First-principles data

monoclinic Ba$_{2}$Pd$_{3}$PtTl$_{2}$In$_{2}$ (space group Pm, #6), (11-1) surface by r2SCAN meta-GGA → surface energy 0.76 J/m²
orthorhombic AgAl$_{3}$As$_{2}$S$_{2}$ (space group Pmc2$_{1}$, #26) by r2SCAN meta-GGA → bulk modulus 70 GPa
orthorhombic NiTa$_{2}$O$_{6}$ (space group Pbcn, #60) by r2SCAN+U → density 8.54 g/cm³, energy above competing phases 9 meV/atom
monoclinic Tl$_{3}$In(PO$_{4}$)$_{4}$ (space group P2/m, #10) by r2SCAN+rVV10 → energy of formation -1.93 eV per atom
orthorhombic NaAgAu$_{2}$Ti$_{2}$O$_{6}$ (space group Cmcm, #63) by r2SCAN meta-GGA → shear modulus 45 GPa, Young's modulus 121 GPa
trigonal Sr$_{2}$CdS$_{3}$ (space group P-3m1, #164) by r2SCAN meta-GGA → binding energy of a hydrogen-like donor 21.4 meV, orbital radius of a hydrogen-like donor 21.8 Å, static permittivity that screens a point charge 15.3
triclinic MgZn$_{2}$In$_{4}$Al$_{3}$SnSbN$_{12}$ (space group P1, #1) by r2SCAN+rVV10 → density 5.83 g/cm³, energy above competing phases 30 meV/atom
wurtzite InSb, (21-30) surface by r2SCAN+rVV10 → surface energy 0.50 J/m²